Calculated properties

At the r²SCAN+rVV10 level, polar orthorhombic ZrO$_{2}$ (space group 29) with cation-site Y at 6.25% and compensating O vacancies on 1.56% of the O sublattice (in-plane lattice fixed to the polar phase's (111) plane at +2% biaxial strain, most stable orientation of this phase, one Zr$_{30}$Y$_{2}$O$_{63}$ special quasirandom structure) (remark: not checked against measurements) shows a short lattice constant of the pseudocubic cell of 5.119 Å, an intermediate edge length of the pseudocubic cell of 5.144 Å and a longest pseudocubic lattice parameter of 5.319 Å. According to PBEsol, a random distribution of O on the N sublattice of ZrN [Fm-3m] (c = 2.9/100 per lattice site, or 6% relative to N sites only) has a g(E$_{F}$), electronic density of states per atom at the Fermi level of 0.31 states/(eV atom).